layer-ordered wurtzite AlN with dopants filling adjoining basal planes in succession (Mg on 25% and Hf on 25% of all cation sites) (stress-free, Al24Mg12Hf12N48 cell) was studied in GGA-PBEsol (remark: the same calculation in r2SCAN+rVV10 missed its lab check), where its electromechanical coupling coefficient k_t² equals 9.8 %.
(Mg, Zr)-codoped wurtzite AlN (25% and 25% of cation sites, respectively) with alternating doped and undoped basal planes (stress-free, Al24Mg12Zr12N48 cell) was studied in r²SCAN (remark: the same calculation in r2SCAN+rVV10 missed its lab check), where its electromechanical coupling coefficient k_t² equals 15.0 %.
Within HSE06, wurtzite ZnO in which Li replaces 4.17% of the cations and 2.08% of the O sites are left vacant for charge compensation (stress-free, one quasi-random Zn46Li2O47 cell) (remark: not checked against measurements) is found to have an electromechanical coupling coefficient k_t² of 7.5 %.